Simulation summary

Au$_{3}$Sb$_{4}$Y$_{3}$ (I$\bar{4}$3d), gap: HSE06
functional: r2SCAN+rVV10 with the gap of HSE06, with independent particles
thickness for an optical density of 3 at 193 nm: 59 nm
film's refractive index n at 193 nm: 1.34
film's extinction coefficient k at 193 nm: 1.86

B2 AlCo (Pm$\bar{3}$m), gap: HSE06
functional: PBEsol, with independent particles
thickness for an optical density of 3 at 193 nm: 46 nm
film's refractive index n at 193 nm: 2.54
film's extinction coefficient k at 193 nm: 2.24

Hf$_{2}$OZr (Cc), gap: HSE06
functional: r2SCAN, with independent particles
thickness for an optical density of 3 at 193 nm: 59 nm
film's refractive index n at 193 nm: 1.68
film's extinction coefficient k at 193 nm: 1.83

PrMgPb (I4/mmm), gap: HSE06
functional: r2SCAN, with independent particles
thickness for an optical density of 3 at 193 nm: 55 nm
film's refractive index n at 193 nm: 0.75
film's extinction coefficient k at 193 nm: 2.09

BNi$_{4}$Y (P6/mmm), gap: HSE06
functional: r2SCAN, with independent particles
thickness for an optical density of 3 at 193 nm: 62 nm
film's refractive index n at 193 nm: 1.37
film's extinction coefficient k at 193 nm: 1.76

MnP-type GePd, gap: HSE06
functional: r2SCAN, with independent particles
thickness for an optical density of 3 at 193 nm: 52 nm
film's refractive index n at 193 nm: 1.43
film's extinction coefficient k at 193 nm: 2.10

CaNb$_{6}$Sn$_{6}$ (P6/mmm), gap: HSE06
functional: r2SCAN+rVV10, with independent particles
thickness for an optical density of 3 at 193 nm: 42 nm
film's refractive index n at 193 nm: 1.42
film's extinction coefficient k at 193 nm: 2.59

BeNi$_{6}$Si (P4/mmm), gap: HSE06
functional: r2SCAN, with independent particles
thickness for an optical density of 3 at 193 nm: 57 nm
film's refractive index n at 193 nm: 1.58
film's extinction coefficient k at 193 nm: 1.91

Co$_{2}$Fe$_{8}$Ga (C2/m), gap: HSE06
functional: r2SCAN, with independent particles
thickness for an optical density of 3 at 193 nm: 76 nm
film's refractive index n at 193 nm: 1.29
film's extinction coefficient k at 193 nm: 1.46

Fe3Co7 (P4/mmm), gap: HSE06
functional: r2SCAN, with independent particles
thickness for an optical density of 3 at 193 nm: 78 nm
film's refractive index n at 193 nm: 1.15
film's extinction coefficient k at 193 nm: 1.43

AlGeSe (R-3m), gap: HSE06
functional: r2SCAN with the gap of HSE06, with independent particles
thickness for an optical density of 3 at 193 nm: 41 nm
film's refractive index n at 193 nm: 1.77
film's extinction coefficient k at 193 nm: 2.61

Ba$_{3}$CaPd (Cm), gap: HSE06
functional: r2SCAN, with independent particles
thickness for an optical density of 3 at 193 nm: 107 nm
film's refractive index n at 193 nm: 0.75
film's extinction coefficient k at 193 nm: 1.06

Rh$_{2}$Se$_{3}$ (Pbcn), gap: HSE06
functional: r2SCAN, with independent particles
thickness for an optical density of 3 at 193 nm: 90 nm
film's refractive index n at 193 nm: 1.52
film's extinction coefficient k at 193 nm: 1.21

In$_{6}$O$_{12}$Re (R$\bar{3}$), gap: HSE06
functional: r2SCAN with the gap of HSE06, with independent particles
thickness for an optical density of 3 at 193 nm: 178 nm
film's refractive index n at 193 nm: 1.88
film's extinction coefficient k at 193 nm: 0.59